NbIr₂BiS₈, V(Ir)⁰ (site 2 of 2) in a sheet, 36-atom supercell by r²SCAN => total magnetic moment per cell 1 μ_B, maximum site-projected spin moment 0.257 μ_B